{"formula": "H_O in a-SnZnO (Sn:Zn = 2:1)", "case": "Fermi level at the conduction band minimum, against ½O2 and ½H2", "xc": "HISS", "remark": "a learned potential made the glass; not checked against measurements; some of its traps are shallow in r2SCAN, and may ionise in a larger cell; at some sites another trap is over 1 eV lower", "standard deviation over sites of the formation energy (charge -1) [eV]": 0.68}
{"formula": "an O vacancy holding one H in amorphous In-La oxide (In:La = 5:1)", "case": "Fermi level at the conduction band minimum, against ½O2 and ½H2", "xc": "r²SCAN", "remark": "a learned potential made the glass; not checked against measurements; some of its traps are shallow in r2SCAN, and may ionise in a larger cell", "standard deviation over sites of the formation energy (charge -1) [eV]": 0.60}
{"formula": "O_i in a-In-Zn-O (In:Zn = 2:1)", "case": "Fermi level at the conduction band minimum, against ½O2", "xc": "HISS", "remark": "a learned potential made the glass; not checked against measurements, and a related check on crystals missed", "standard deviation over sites of the formation energy (charge -2) [eV]": 0.32}